| Crystal | Space group | System | Theory | Result | observed |
|---|---|---|---|---|---|
| Cs1 Rb1 Te1 | P4/nmm | substitutional Se on the Te site (Se_Te), 1 in 8 | LDA | computed largest gap near EF 1.581 eV; computed occupied-unoccupied gap 1.581 eV | - |
| Ag3 Au8 Ga2(110) | Cmmm | 20.9 Å film | PBEsol | surface formation energy 0.87 J m⁻² | - |
| Sc3Ru2Ni | P4/mmm | (110) surface, 6.7 Å film | WC | electronic DOS in a window of about ±0.2 eV centered on the Fermi energy 0.852 states/eV per atom | - |
| Ti4SiC2Sb | P-6m2 | neutral Sb-on-Ti antisite (site 1 of 2), 32-atom cell | LDA | electronic DOS in a window of about ±0.4 eV centered on the Fermi energy 0.524 states/eV per atom | - |
| N1 Ti1 W1(110) | I4_1md | 8.9 Å film | PBEsol | work function φ 3.63 eV | - |
| TiNbAl6 | C2/m | - | PET-OMat-S (machine-learned potential) | lowest optical-branch frequency at the BZ center (negative for an imaginary mode) 159.9 cm⁻¹ | - |
| In2PSb | I-42d | (110) surface, 8.8 Å film | r2SCAN+D3(BJ) | computed band gap 1.31 eV | - |
| Bi2 Br1 O4 Sm1 | P4/mmm | - | HSE06 | maximum atom-resolved spin moment 4.972 Bohr magnetons | - |
| CaC2-type YC2 | - | substitutional S on the C site (S_C), 10% S | r2SCAN | lattice constant a 3.758 angstrom; lattice parameter c 6.298 angstrom; mean shortest interatomic distance from the doping site 1.743 angstrom; change in cell volume per atom 6.288 % | - |
| chalcopyrite ZnSiP2 | I-42d | substitutional Ru on the Si site (Ru_Si), 10% Ru | DD-r2SCANH | computed largest gap near EF 1.426 eV; computed occupied-unoccupied gap 1.426 eV | undoped ZnSiP2 (chalcopyrite, I-42d): band gap = 2.07 eV (pseudodirect) |
| Pd2SeS3 | P21 | (100) surface, 11.5 Å film | rev-vdW-DF2 | electronic DOS in a window of about ±0.2 eV centered on the Fermi energy 0.371 states/eV per atom | - |
| Hg2Sn4TeSSe4 | Cmmm | - | PBEsol | ΔEf -0.31 eV atom⁻¹ | - |